Simulation summary

| compound | theory | remark | energy required to break the bond at T = 0 K [eV] |
|---|---|---|---|
| loss of one Fe atom from Fe(C<sub>6</sub>H<sub>6</sub>) to give C<sub>6</sub>H<sub>6</sub> in the gas phase | r2SCAN-D4//ωB97X-D3(BJ) | not checked against measurements | 1.21 |